DFT results

With N12, we obtain for the GeNiTa(100) surface (Pnma, No. 62) (12.4 Å thin film) (remark: doubtful: it includes the strain energy of another functional's geometry) a surface energy per unit area of 2.98 J m⁻².
Calculations on BiCuSr (P-6m2, No. 187) with DFT-PBEsol yield a density of states within about 0.4 eV of the Fermi energy of 0.280 states/eV per atom.
Calculations on the Al(Ga)[0] defect (9-fold site) in AlGa5Sc4 (P4/m, No. 83) (supercell size: 30 atoms, reference: pure elements) with DFT-PBEsol yield an E_form of 0.50 eV.
With DFT-r2SCAN, we obtain for a (10-11)-oriented film of Au3Ba4 (approximately 9 Å thick, with Sr on the outermost Ba sites) a work function of 2.74 eV.
With DFT-HSE06, we obtain for the S(i)[0] defect in Ca2S4Sn (Ama2, No. 40) (28 atoms/cell) a maximum atomic displacement in the host lattice of 0.956 angstrom.
Calculations on Rb2SnTe5 (Cm) with DFT-r2SCAN yield an a of 15.73 angstrom, a b-axis length of 12.63 angstrom and a length of lattice vector c of 12.40 angstrom.
Calculations on As4Ba2In2Sr (P-1, No. 2) with DFT-r2SCAN yield an a of 4.365 angstrom, a b-axis length of 7.925 angstrom and a length of lattice vector c of 8.654 angstrom.
With DFT-PBEsol, we obtain for the (100) surface of Sr2InAs2 (Cmc21) (6.5 Å film) a surface energy per unit area of 0.61 J m⁻².
With DFT-HSE06, we obtain for a neutral As-on-Pt antisite (4-fold site) in BaPt2As2 (I4/mmm) (30-atom cell) a density of states within about 0.4 eV of the Fermi energy of 0.290 states/eV per atom.
Calculations on C3GeSi3Sn (P1, No. 1) with r2SCAN+SOC yield a density of states within about 0.4 eV of the Fermi energy of 0.118 states/eV per atom.
Measurements on BaBr2H2O7 (C2/c) find a formation enthalpy of -243.84 kcal/mol, or -0.88116 eV/atom (298 K). Calculations on BaBr2H2O7 (C2/c, No. 15) with DFT-PBEsol yield a formation energy per atom of -0.92 eV atom⁻¹.
With DFT-PBEsol, we obtain for the molybdenum monophosphide(110) surface (I41md, No. 109) (6.8 Å thin film) a density of states within about 0.2 eV of the Fermi energy of 0.811 states/eV per atom.
Calculations on N substituting for O (next to 2 Ti and 1 W) in WTiO4 (I-4m2) (25% N) with DFT (LDA) yield a density of states within about 0.4 eV of the Fermi energy of 0.464 states/eV per atom.
Calculations on the In(S)[0] defect (site 2 of 4) in Ga3InS4 (R3m, No. 160) (32 atoms/cell) with r2SCAN+D3(BJ) yield a mean radial displacement of the defect's first coordination shell (positive outward) of -0.037 angstrom and a maximum atomic displacement in the host lattice of 0.244 angstrom.
With PBEsol+U, we obtain for Au substituting for Mg in MgZnSi2P4 (I-4) (1 in 5) (remark: doubtful) a net μ_spin per cell of 0.001 Bohr magnetons and a largest local spin magnetic moment μ_spin of 0.000 Bohr magnetons.
Calculations on the (10-10) surface of FeCo4 (P-3m1) (8.5 Å film) with DFT-PBEsol yield a mean nearest-neighbor separation of 2.411 angstrom, a separation of the film's two opposite outermost atomic planes of 6.953 angstrom and a closest atom–atom distance of 2.376 angstrom.
With DFT-r2SCAN, we obtain for AlCrMnTi (F-43m, No. 216) (remark: doubtful) a formation energy per atom of -0.21 eV atom⁻¹.
Calculations on the Zn(Ca) defect in CaCl6Li2Mg (R3, No. 146) (1-in-4 replacement) with DFT-HSE06 yield a calculated largest spacing between adjacent energy levels near the Fermi level of 5.901 eV and a calculated E_LUMO − E_HOMO of 5.901 eV.
With r2SCAN+rVV10, we obtain for Al2InSe3 (C2/m, No. 12) (remark: doubtful: it includes the strain energy of another functional's geometry) a formation energy per atom of -0.73 eV atom⁻¹.
With DFT-r2SCAN, we obtain for Ge2Sn2Y3 (Cmcm, No. 63) a formation energy per atom of -0.83 eV atom⁻¹.
With DFT-PBEsol, we obtain for the Si(Al) defect (next to 6 Al, 3 Co, 2 Ni and 3 Ru) in Al3CoNiRu (P3m1, No. 156) (1-in-18 replacement) a density of states within about 0.4 eV of the Fermi energy of 0.468 states/eV per atom.
With DFT (LDA), we obtain for the NiTi2(010) surface (Cmcm, No. 63) (8.6 Å thin film) a density of states within about 0.2 eV of the Fermi energy of 1.375 states/eV per atom.
With DFT-HSE06, we obtain for the Ag2Al(010) surface (P21/m, No. 11) (8.9 Å thin film) a work function of 4.12 eV.
With DFT-PBEsol, we obtain for the V(Se)[0] defect (site 2 of 6) in a sheet of Pt3S2Se6Sn (supercell size: 36 atoms, reference: pure elements) an E_form of 2.00 eV.